crystal, symmetry, case, functional, result
cubic RuPtZnAl, "F4̄3m, cubic", -, HISS, lowest optical phonon at the zone centre (negative if imaginary) 188.8 cm⁻¹
hexagonal PtPd₅, "P6̄m2, hexagonal", -, DFT-PBEsol, lowest optical phonon at the zone centre (negative if imaginary) 32.04 cm⁻¹; resistivity from phonons at 300 K (in the basal plane) 16.20 μΩ cm; resistivity from phonons at 300 K (along c) 23.64 μΩ cm; electrons' mean free path at 300 K 3.593 nm
orthorhombic LuPb, "Cmcm, orthorhombic", on the lattice of ScPb, DFT (r2SCAN), lowest optical phonon at the zone centre (negative if imaginary) 39.52 cm⁻¹
δ-Pd2Al3, P-3m1, at 3 GPa, MEAM (force field), lowest optical phonon at the zone centre (negative if imaginary) 95.70 cm⁻¹